Computed values

- AlGaS<sub>3</sub> (aluminum gallium sulfide) (Pmm2): MGGAC calculated minimum direct energy gap 2.815 eV
- Mg<sub>3</sub>MoO<sub>6</sub> (magnesium molybdenum oxide) (R3): HSE06 hybrid DFT calculated minimum direct energy gap 3.991 eV